Crystal  Space group  Functional  Result
C4H6MnO5  Pna21  r2SCAN+U+rVV10  energy above hull (E_hull) 92 meV/atom; density 2.00 g/cm^3
SrNi12Si6  R-3m  r2SCAN meta-GGA  plasma frequency 2.85 eV; square root of the mean-square Fermi velocity 2.71 ×10⁵ m/s; ρ_0 × λ 17.7 ×10⁻¹⁶ Ω m²; ω_p,min 2.69 eV; maximum plasma frequency 3.16 eV; ρλ along the most favorable axis 15.1 ×10⁻¹⁶ Ω m²